[r2SCAN] Mg3Ag2Zn3 [Pmmm]: calculated band gap = 0.00 eV
[r2SCAN+U shifted to the HSE06 gap] Na2VO8P2 [P4bm, no. 100]: onset of direct absorption at 1 per μm = 5.44 eV, calculated onset above band gap = 1.06 eV, onset of direct absorption at 10 per μm = 7.30 eV, direct absorption at 589 nm = 0.00 per μm, efficiency of an ideal solar cell 0.5 μm thick by direct absorption = 0.0 %
[r2SCAN] Ba2CuGa3Al4 [P-4m2]: electrons per atom (filled shells, Ga 4p) = 2.6, band centre from the Fermi level (filled shells, Ga 4p) = -2.73 eV, electrons per atom (filled shells, Al 3p) = 2.3, band centre from the Fermi level (filled shells, Al 3p) = -3.00 eV
[r2SCAN+rVV10] CdTl2Rb2Br6 [C2/m, no. 12]: mean Bader basin volume (Rb) = 28.6 Å³, mean Bader basin volume (Tl) = 33.8 Å³, mean Bader basin volume (Cd) = 17.4 Å³, mean Bader basin volume (Br) = 40.0 Å³
[r2SCAN] Ir4BiS8 [C2/m, no. 12]: states at the Fermi level per eV per atom of its element (Bi 6s) = 0.006, states at the Fermi level per eV per atom of its element (Bi 6p) = 0.25, states at the Fermi level per eV per atom of its element (Ir 5d) = 0.018, states at the Fermi level per eV per atom of its element (S 3p) = 0.013
[r2SCAN+U] PuCuSrO5 [C2/c, no. 15]: energy of formation = -2.31 eV per atom
[r2SCAN+U] TiCeF7 [P21, no. 4]: magnetisation = 0.083 T
[r2SCAN+rVV10] monoclinic SiAs: electron mass within layers = 0.34 m_e, electron density of states mass = 0.85 m_e, effective density of conduction states at 300 K = 2e+19 per cm³, distance to the next conduction band = 0.01 eV, hole mass = 0.67 m_e, hole mass within layers = 0.96 m_e